DFT results

hybrid DFT (HSE06) gives AsCsO8P2 in R-3, no. 148 a theoretical band-gap energy of 5.49 eV. r2SCAN+rVV10 predicts that C16H20N2O8 in P-1, no. 2 has a valence-band separation Ev1 − Ev2 of 0.37 eV.